First-principles data

Calculations on the (110) surface plane of TaTc [Pm-3m] with r2SCAN yield a work function Φ of 4.68 eV.
With r2SCAN, we obtain for the (110) surface plane of antiperovskite MgCo3C a work function Φ of 4.35 eV.
Calculations on the (001) surface plane of Sb3Se4 [C2/m] with r2SCAN+rVV10 yield a work function Φ of 4.65 eV.
Calculations on the (001) surface plane of BiSc6Te4 [Cmcm] with r2SCAN yield a work function Φ of 2.87 eV.